Simulation summary

clean Cu(111) surface, surface Cu atom (bonded to 9 Cu, and to Cl of the adsorbate; 0.1 Å above the adsorbate-free surface's top heavy atom; one of 6 alike) beside the adsorbed product of the step SiH2Cl* → SiH2* + Cl* (earlier: SiH2Cl2 dissociates at its bond to Cl), coverage 1.14 × 10¹⁴ cm⁻² by PBEsol ΔSCF on r²SCAN+rVV10 geometries (remark: its lab check passed, but had no case like this; the product may have lower forms) → Cu 2p3/2 core-level binding energy relative to E_F (calibrated against one experimental peak) 932.55 eV, Cu 2p3/2 CLS relative to the substrate component -0.26 eV